Calculated properties

We ran PBEsol on a Ca-on-In substitution in chalcopyrite CuInSe₂ (1 of 8 replaced) and found that its energy of substitution is -1.66 eV.